Calculated properties

* ordered Cd$_{0.2}$Zn$_{0.8}$S (I$\bar{4}$m2): PBE+D3 (remark: doubtful: it includes the strain energy of another functional's geometry) E$_f$ -0.85 eV/atom
* MnSrCO$_2$ (Pmmm), +1% axial strain in the [100] direction: DFT (PBEsol) cell volume per atom 11.4 Å^3/atom
* CaCdF4 (P4/mmm), on the lattice of CaMgF4: GW (G₀W₀@PBE) theoretical minimum vertical band gap 7.773 eV
* Cd3Hg3Zn2Se8 (Cmm2): r2SCAN meta-GGA Voigt–Reuss–Hill shear modulus 17.31 GPa, aggregate Young's modulus Y (VRH) 46.92 GPa, isotropic Poisson ratio (VRH) 0.355, polycrystalline longitudinal elastic wave velocity v$_l$ 3.462 km/s, shear sound speed (polycrystalline) 1.639 km/s